DFT results

r²SCAN with HSE06 band edges predicts that antimony on the silicon site (SbSi) in C40 MoSi2 has a transition level above valence band (+1/0) of 0.54 eV and a transition level below conduction band (+1/0) of 0.00 eV. r²SCAN+rVV10 predicts that a (001) slab of tetragonal Ba5Sb3F (space group No. 140) (terminated by half a layer of SbF, with 2 Ba beneath) has a filled surface states above valence top of 0.11 eV and a tensile surface stress averaged over directions of -0.6 N/m. r²SCAN+rVV10 predicts that BiCuF6 (space group C2/m) has a formation energy of -2.10 eV per atom. r²SCAN+rVV10 predicts that a (111) slab of orthorhombic CdCu2SiTe2Se2 (space group No. 42) (terminated by half a layer of Cd, with Te beneath, from the bulk band edges) has an ionization energy of 4.45 eV.